{"formula": "cubic Mn4GaSe8", "sg": "F-43m, No. 216", "xc": "r²SCAN + SOC", "orbital moment per Mn atom (M ∥ a) [Bohr magnetons]": 0.020}
{"formula": "trigonal silver bismuth selenide", "sg": "P-3m1, No. 164", "xc": "r²SCAN+rVV10 shifted to the HSE06 gap", "RI (long-wavelength limit)": 4.14, "ε_∞": 17.1, "refractive index at a wavelength of 589 nm": 5.50, "double refraction at long wavelengths": 0.007, "birefringence at 589 nm": 0.554, "photon energy hν at the 1 per micron onset of direct absorption [eV]": 1.39}
{"formula": "BaSr5Ga4", "sg": "C2/m", "xc": "DFT (r2SCAN)", "remark": "metallic, and in good metals electrons carry most of the heat", "B/G ratio": 1.97, "longitudinal acoustic velocity [km/s]": 3.18, "v_t [km/s]": 1.75, "average acoustic velocity [km/s]": 1.95, "Debye temperature (Θ_D) [K]": 176, "theoretical minimum κ_L [W/m·K]": 0.34}
{"formula": "Zr5ZnAs3", "sg": "P63/mcm", "xc": "DFT (r2SCAN)", "reflectivity for light of wavelength 450 nm [%]": 45, "reflectivity for light of wavelength 550 nm [%]": 56, "reflectivity for light of wavelength 633 nm [%]": 58, "reflectivity for light of wavelength 650 nm [%]": 58}
{"formula": "La8Zn2Ga", "sg": "C2/m", "xc": "DFT (r2SCAN)", "maximum ρλ over the transport axes [×10⁻¹⁶ Ω m²]": 28.3}
{"formula": "rhombohedral LaMg2Zn2Ga2", "sg": "R-3m, No. 166", "xc": "DFT (r2SCAN)", "maximum ρλ over the transport axes [×10⁻¹⁶ Ω m²]": 36.3}
{"formula": "tetragonal Ti3Co4In", "sg": "P4/mmm, No. 123", "xc": "DFT (r2SCAN)", "maximum ρλ over the transport axes [×10⁻¹⁶ Ω m²]": 27.5, "spin polarization of the current [%]": 99}
{"formula": "tetragonal EuIrGeH", "sg": "P4/nmm, No. 129", "xc": "hybrid DFT (HSE06)", "theoretical bandgap energy [eV]": 0.0}
{"formula": "Hf5ZrFe6", "sg": "Cmmm", "xc": "DFT (r2SCAN)", "net magnetization [Bohr magnetons per atom]": 0.0}
{"formula": "monoclinic Cu2Ga2Se7Cl8", "sg": "C2/c, No. 15", "xc": "r²SCAN+rVV10", "electric field gradient V_zz at Cu [×10²¹ V/m²]": 1.54, "electric field gradient asymmetry η at the copper nucleus": 0.60, "unsigned quadrupole coupling constant (QCC) of Cu [MHz]": 8.18, "highest pure quadrupole resonance frequency of copper [MHz]": 4.33, "electric field gradient V_zz at Ga [×10²¹ V/m²]": 4.44, "electric field gradient asymmetry η at the gallium nucleus": 0.91}
{"formula": "hexagonal YNi3Be2", "sg": "P6/mmm, No. 191", "xc": "DFT (r2SCAN)", "spectral position of the reflectivity minimum [nm]": 410, "reflectivity at the dip [%]": 39}
{"formula": "monoclinic AuSe2Br", "sg": "Cm, No. 8", "xc": "r²SCAN+rVV10", "electric field gradient V_zz at Br [×10²¹ V/m²]": 24.7, "electric field gradient asymmetry η at the bromine nucleus": 0.69, "unsigned quadrupole coupling constant (QCC) of Br [MHz]": 184, "highest pure quadrupole resonance frequency of bromine [MHz]": 99.2}
{"formula": "tetragonal EuFe4Al8", "sg": "I4/mmm, No. 139", "xc": "DFT (r2SCAN)", "formation energy [eV atom⁻¹]": -0.3}
{"formula": "tetragonal La2ScAg3", "sg": "P4/mmm, No. 123", "xc": "DFT (r2SCAN)", "real dielectric function ε_1(633 nm)": -4.2, "optical dielectric constant (imaginary part, 633 nm)": 11}
{"formula": "monoclinic NiRh2Sn6", "sg": "P2_1/c, No. 14", "xc": "DFT (r2SCAN)", "formation energy [eV atom⁻¹]": -0.2}
{"formula": "ScSi2", "sg": "I41/amd", "xc": "DFT (r2SCAN)", "remark": "metallic, and in good metals electrons carry most of the heat", "electronic thermal conductivity LσT at 300 K (Wiedemann–Franz) [W/m·K]": 30, "B/G ratio": 1.28, "longitudinal acoustic velocity [km/s]": 7.57, "v_t [km/s]": 4.68, "average acoustic velocity [km/s]": 5.16, "Debye temperature (Θ_D) [K]": 599, "theoretical minimum κ_L [W/m·K]": 1.4}
{"formula": "tetragonal CaLaSn", "sg": "P4/nmm, No. 129", "xc": "DFT (r2SCAN)", "interband part of Im ε(ω) at a photon energy of 3 eV": 11, "interband part of Im ε(ω) at a photon energy of 5 eV": 5.9}
{"formula": "CsMnSbCl6", "sg": "P312", "xc": "r²SCAN + SOC", "anisotropy constant K [MJ/m³]": 0.0069, "MCA energy [meV per magnetic atom]": 0.013, "spin contribution to the magnetization [T]": 0.19}
{"formula": "hexagonal MnCoGe", "sg": "P-62m, No. 189", "xc": "DFT (r2SCAN)", "mean Mn Bader volume [Å^3]": 11.1, "mean Co Bader volume [Å^3]": 12.6, "mean Ge Bader volume [Å^3]": 15.7}
{"formula": "CaZnAsF", "sg": "P4/nmm", "xc": "r²SCAN shifted to the HSE06 gap", "n_⊥c (λ = 589 nm)": 3.11, "n (E ∥ c, λ = 589 nm)": 2.78}
{"formula": "monoclinic Co2Ni4Zn", "sg": "C2/m, No. 12", "xc": "DFT (r2SCAN)", "volume per atom [Å³/atom]": 11}
{"formula": "CaNiAs2", "sg": "Cmcm", "xc": "DFT (r2SCAN)", "N(E_F) [per eV per atom]": 0.36}
{"formula": "monoclinic NiRh2B2", "sg": "C2/c, No. 15", "xc": "DFT (r2SCAN)", "colour parameter L*": 78, "a* value": -2, "b* coordinate in CIELAB colour space": 7, "CIELAB chroma": 7}
{"formula": "cubic CrIrBe4", "sg": "F-43m, No. 216", "xc": "DFT (r2SCAN)", "orbital-resolved DOS at E_F for Cr 3d (eV⁻¹ per Cr atom)": 0.43, "orbital-resolved DOS at E_F for Ir 5d (eV⁻¹ per Ir atom)": 0.23}